DFT results

| compound | space group | case | method | remark | total spin moment per cell [μ_B] | largest atomic spin magnetic moment [μ_B] |
|---|---|---|---|---|---|---|
| calcite-type chromium borate | - | Fe_Cr, substitution level 1/8 | r2SCAN meta-GGA | - | 22 | 2.477 |
| Ga5Al3Se8 | P3m1 | Ge_Al (site 3 of 3), substitution level 1/9 | PBE+D3(BJ) | doubtful | 0.123 | 0.016 |
| zircon lutetium orthovanadate | - | neutral v_Lu, 36-site supercell | r2SCAN+D3(BJ) | - | 3 | 0.363 |
| 6H-lead iodide | P3m1 | S_I (site 3 of 6), substitution level 1/24 | r2SCAN+rVV10 | - | 1 | 0.272 |
| HfSn3O8 | Pmmm | P substituting for O (site 3 of 4), 1 in 16 | GGA-PBE | - | 0.999 | 0.320 |
| CrFeO3 | R-3 | Ni substituting for Cr, 1 in 8 | GGA-PBEsol | - | 18 | 3.720 |
| Ge3N4 | P31c | neutral N vacancy (site 3 of 4), 28-atom cell | DFT-LDA | doubtful | 0.327 | 0.106 |
| Sc2Ge2Te5 | P-3m1 | neutral Te_Ge, 36-site supercell | rev-vdW-DF2 | doubtful: the moment doesn't fit the electron count, so bands are partly filled on this k-mesh | 1.744 | 0.378 |